LDA on r2SCAN+rVV10 geometries run on Pca2_1 HfO2 (110) slab in vacuum (8 cation layers), bulk P along [001], H2O surface density of 1 per 36 Å² on each of the two faces (remark: not checked against measurements; sensitive to the arrangement of H) finished: magnitude of the difference between its faces' vacuum levels = 0.01 eV